{"compound": "Nb2AlC MAX phase", "space_group": "P63/mmc", "system": "Pd substituting for Nb, 1 in 16", "method": "PBEsol", "substitution energy [eV]": 2.15}
{"compound": "LaBiO2Te", "space_group": "I4mm", "system": "Ge substituting for Bi, 1 in 5", "method": "MACE-MPA-0 (machine-learned potential)", "substitution energy [eV]": 0.41}
{"compound": "Ti8C3N4", "space_group": "C2/m", "system": "P substituting for C (site 2 of 2), 1 in 6", "method": "HSE06", "substitution energy [eV]": 2.09}
{"compound": "beta′-Mg9Si5", "system": "substitutional Zn on the Si site (site 2 of 3), 1 in 10", "method": "r²SCAN", "substitution energy [eV]": 0.77}
{"compound": "Li7TaO6", "space_group": "R3", "system": "Cu substituting for Li (site 1 of 3), 1 in 28", "method": "PBEsol", "substitution energy [eV]": 3.65}
{"compound": "V4AuC2S", "space_group": "P-6m2", "system": "Ti substituting for V (site 2 of 2), 1 in 16", "method": "PBEsol", "substitution energy [eV]": -0.79}
{"compound": "Zr3Co2PtAl3", "space_group": "P-62m", "system": "substitutional Rh on the Co site, 1 in 6", "method": "HSE06", "remark": "doubtful: it relaxed to a cell whose proportions differ from the given one's by over 8%", "substitution energy [eV]": -1.87}
{"compound": "TaNb2C3", "space_group": "C2/m", "system": "Si substituting for C (site 1 of 2), 1 in 18", "method": "HSE06", "substitution energy [eV]": 3.55}
{"compound": "beta-ZrSi", "space_group": "Cmcm", "system": "Pb substituting for Si, 1 in 12", "method": "r2SCAN+SOC", "substitution energy [eV]": 2.53}
{"compound": "6R-tantalum diselenide", "system": "substitutional Mn on the Ta site (site 2 of 2), 1 in 8", "method": "r²SCAN", "remark": "doubtful: it includes the strain energy of another functional's geometry", "substitution energy [eV]": 1.20}
{"compound": "FeSi-type RuSi", "space_group": "P213", "system": "Ca substituting for Ru, 1 in 16", "method": "LDA", "remark": "doubtful: it includes the strain energy of another functional's geometry", "substitution energy [eV]": 2.18}
{"compound": "Ti2GaC MAX phase", "space_group": "P6_3/mmc", "system": "substitutional Sn on the Ga site, 1 in 8", "method": "PBEsol", "substitution energy [eV]": -0.29}
{"compound": "CdZn2S3", "space_group": "Imm2", "system": "substitutional Ag on the Cd site, 1 in 5", "method": "HSE06", "remark": "doubtful: it includes the strain energy of another functional's geometry", "substitution energy [eV]": 2.53}
{"compound": "Ge13Si3", "space_group": "R3m", "system": "Al substituting for Ge (site 9 of 13), 1 in 39", "method": "HSE06", "remark": "doubtful", "substitution energy [eV]": 0.49}
{"compound": "Zn3SbI3", "space_group": "Pm", "system": "substitutional Ge on the Sb site, 1 in 4", "method": "r2SCAN+SOC", "remark": "doubtful: it includes the strain energy of another functional's geometry", "substitution energy [eV]": 1.22}
{"compound": "Ca4OCl6", "space_group": "P63mc", "system": "S substituting for O, 1 in 4", "method": "SevenNet-0 (machine-learned potential)", "substitution energy [eV]": 2.87}
{"compound": "In4NPAs2", "space_group": "Pm", "system": "substitutional O on the P site, 1 in 4", "method": "LDA", "remark": "doubtful: it includes the strain energy of another functional's geometry", "substitution energy [eV]": -2.10}
{"compound": "cubic perovskite barium zirconate", "system": "substitutional Sc on the Ba site, 1 in 8", "method": "PBEsol", "substitution energy [eV]": 2.19}
{"compound": "Pt7Cu", "space_group": "Fm-3m", "system": "substitutional Sb on the Cu site, 1 in 4", "method": "PET-OMat-S (machine-learned potential)", "substitution energy [eV]": -0.25}
{"compound": "Cs2TiP2", "space_group": "Ibam", "system": "substitutional vanadium on the Ti site, 1 in 6", "method": "r2SCAN+rVV10", "substitution energy [eV]": 1.18}
{"compound": "Ag5In", "space_group": "R3m", "system": "substitutional Hg on the In site, 1 in 4", "method": "r²SCAN", "remark": "doubtful", "substitution energy [eV]": 0.00}
{"compound": "ScPdGa4", "space_group": "P2_1/m", "system": "substitutional Pb on the Ga site (10-fold site), 1 in 16", "method": "OFR2", "remark": "doubtful: it includes the strain energy of another functional's geometry", "substitution energy [eV]": 0.83}
{"compound": "PdPtSn", "space_group": "P-62m", "system": "substitutional Bi on the Sn site (next to 6 Pd and 3 Pt), 1 in 9", "method": "r²SCAN", "substitution energy [eV]": 1.03}
{"compound": "AlB2-type yttrium diboride", "space_group": "P6/mmm", "system": "substitutional Sr on the Y site, 1 in 8", "method": "MACE-MPA-0 (machine-learned potential)", "substitution energy [eV]": 2.93}